compound & symmetry & functional & result \\
\hline
ClLi$_3$Se$_3$Te & R3m & r2SCAN+rVV10 & magnetic moment 0.0 μB per atom \\
Cs4Co3F10 & Cmce & HSE & largest local moment 2.65 μ_B; saturation magnetization 0.00 T \\